First-principles data

Co7Ni5 (Pmm2)
functional: DFT (r2SCAN)
plasma frequency: 6.17 eV
rms Fermi velocity: 3.94 ×10⁵ m/s
resistivity times mean free path: 8.01 ×10⁻¹⁶ Ω m²
lowest plasma frequency: 5.71 eV
highest plasma frequency: 6.91 eV
resistivity times mean free path along best axis: 5.46 ×10⁻¹⁶ Ω m²

Ho2Cu2In (P4/mbm, No. 127)
functional: DFT (r2SCAN)
reflectance (450 nm): 48 %
reflectance (550 nm): 46 %
reflectance (633 nm): 55 %
reflectance (650 nm): 56 %

aluminium oxide hydroxide (Pmn21, No. 31)
functional: DFT (r2SCAN)
electrons per atom (filled shells, Al 3p): 0.7
band centre from the valence band top (filled shells, Al 3p): -3.91 eV
electrons per atom (filled shells, O 2p): 5.1
band centre from the valence band top (filled shells, O 2p): -2.98 eV
electrons per atom (filled shells, H 1s): 0.4
band centre from the valence band top (filled shells, H 1s): -6.15 eV

Rb2TiHF7 (P21/m)
functional: r²SCAN shifted to the HSE06 gap
refractive index at long wavelengths: 1.46
electronic permittivity: 2.14
refractive index at 589 nm: 1.47
birefringence at long wavelengths: 0.029
birefringence at 589 nm: 0.031
Abbe number: 62

AcAg(SeO4)2 (P-1, No. 2)
functional: DFT (r2SCAN)
mean Bader charge (Ag): 0.80 e
mean Bader charge (Ac): 2.45 e
mean Bader charge (Se): 2.95 e
mean Bader charge (O): -1.14 e

Mg6IrIn2 (Immm, No. 71)
functional: DFT (r2SCAN)
electrons per atom (filled shells, Ir 5d): 8.7
band centre from the Fermi level (filled shells, Ir 5d): -2.06 eV
electrons per atom (filled shells, In 5s): 1.6
band centre from the Fermi level (filled shells, In 5s): -5.72 eV
electrons per atom (filled shells, In 5p): 3.5
band centre from the Fermi level (filled shells, In 5p): -2.24 eV

protactinium(IV) bromide (I41/amd, No. 141)
functional: r²SCAN+rVV10 shifted to the HSE06 gap
refractive index at 589 nm (across c): 2.07
refractive index at 589 nm (along c): 2.01

Ru2Be3 (P4/mbm, No. 127)
functional: DFT (r2SCAN)
interband ε2 (3 eV): 22
interband ε2 (5 eV): 6.9

BaIrB (P4/nmm, No. 129)
functional: r²SCAN+rVV10
calculated band gap with spin-orbit coupling: 0.00 eV

La2Mg4NiAg (Amm2, No. 38)
functional: DFT (r2SCAN)
field gradient Vzz (Ni): 8.21 ×10²¹ V/m²
field gradient's asymmetry (Ni): 0.03
quadrupole coupling size (Ni): 32.1 MHz
highest NQR line (Ni): 16.1 MHz
field gradient Vzz (Ag): 13.6 ×10²¹ V/m²
field gradient's asymmetry (Ag): 0.25

Hf4C2BiSe (P-6m2, No. 187)
functional: DFT (r2SCAN)
unscreened plasma energy of free electrons: 4.58 eV
least unscreened plasma energy over polarisations: 2.68 eV
lowest plasmon: 19.61 eV
plasmonic quality −ε1/ε2 at 633 nm: 0.03
sunlight absorbed by an opaque piece: 44 %
daylight through a 10 nm film: 30 %

IrI2Br (C2/m, No. 12)
functional: r²SCAN+rVV10
electrons per atom (filled shells, Ir 5d): 7.8
band centre from the valence band top (filled shells, Ir 5d): -2.52 eV
electrons per atom (filled shells, I 5p): 5.0
band centre from the valence band top (filled shells, I 5p): -2.94 eV
electrons per atom (filled shells, Br 4p): 5.2
band centre from the valence band top (filled shells, Br 4p): -3.49 eV

vanadium(IV) selenide (P-6m2, No. 187)
functional: r²SCAN+rVV10
volume: 20.5 Å³ per atom

CsMnGaF6 (Imma, No. 74)
functional: r²SCAN+U
mean Bader charge (Cs): 0.95 e
mean Bader charge (Mn): 1.66 e
mean Bader charge (Ga): 2.21 e
mean Bader charge (F): -0.80 e

LaNi2Ga (R-3m)
functional: DFT (r2SCAN)
interband ε2 (3 eV): 11
interband ε2 (5 eV): 5.7

MgPtAu (Cm)
functional: DFT (r2SCAN)
calculated band gap: 0.00 eV

YSc2Pd3 (P4/mmm, No. 123)
functional: DFT (r2SCAN)
remark: metallic, and in good metals electrons carry most of the heat
electronic thermal conductivity by Wiedemann Franz at 300 K: 55 W/(m K)
bulk over shear modulus: 3.02
longitudinal sound speed: 4.71 km/s
transverse sound speed: 2.26 km/s
mean sound speed: 2.54 km/s
Debye temperature: 283 K
minimum lattice thermal conductivity: 0.72 W/(m K)

Zn2(O2)F4 (C2/m, No. 12)
functional: r²SCAN+rVV10 shifted to the HSE06 gap
onset of direct absorption at 1 per μm: 4.80 eV
calculated onset above band gap: 0.19 eV
onset of direct absorption at 10 per μm: 5.13 eV
direct absorption at 589 nm: 0.00 per μm
efficiency of an ideal solar cell 0.5 μm thick by direct absorption: 0.0 %

LaSc4Au5 (P4/mmm, No. 123)
functional: DFT (r2SCAN)
electrons per atom (filled shells, Au 5d): 9.6
band centre from the Fermi level (filled shells, Au 5d): -5.14 eV

CuCr2PaO8 (I-4m2, No. 119)
functional: r²SCAN+U
volume: 12.6 Å³ per atom

LaMg2PtAu (I4mm, No. 107)
functional: DFT (r2SCAN)
interband ε2 (3 eV): 7.7
interband ε2 (5 eV): 5.7

Tl2Cr2SnS6 (P-31m, No. 162)
functional: hybrid DFT (HSE06)
calculated band gap: 1.31 eV

Y4Rh3Si (Pmm2, No. 25)
functional: DFT (r2SCAN)
interband ε2 (0.5 eV): 68
interband ε2 (0.75 eV): 53
interband ε2 (1 eV): 36
interband ε2 (1.25 eV): 34
interband ε2 (1.5 eV): 32
interband ε2 (2 eV): 23

PbMgMnBr6 (P-31c, No. 163)
functional: hybrid DFT (HSE06)
calculated least direct gap: 4.02 eV
calculated band gap with spin-orbit coupling: 3.13 eV